formula & system & method & remark & result \\
\hline
CHCHCCHCHC* → CCHCHCCHC* + H* on Co(0001) & - & optB88-vdW//rev-vdW-DF2 & not checked against measurements & energy change of the surface reaction, each species adsorbed on its own 0.02 eV \\
RuI_ads → Ru_ads + I_ads on the (0001) surface of ruthenium & - & rev-vdW-DF2 & this method puts whole depositions too far uphill; a pose with a barely broken bond is lower & energy change of the surface reaction, each species adsorbed on its own -0.55 eV \\
reaction MoO2Cl2* + B* → MoO2Cl* + BCl* on the Mo(111) surface & - & r2SCAN+rVV10//rev-vdW-DF2 & this method puts whole depositions too far uphill & energy change of the surface reaction, each species adsorbed on its own 0.21 eV \\
amorphous SiO2 with 4.1 OH per nm² & reaction O-H* + SiMe2(nBu)(NMe2) → O-SiMe2(nBu)* + HNMe2 (SiMe2(nBu)(NMe2) = butyl(dimethylamino)dimethylsilane), 1.45 nm² cell & optB88-vdW//r2SCAN+rVV10 & not checked against measurements; one patch of a glass that a learned potential made; the gaseous product is hardly bound there; the slab has a lower form & ΔEr for forming the adsorbed products from the non-interacting reactants -1.43 eV \\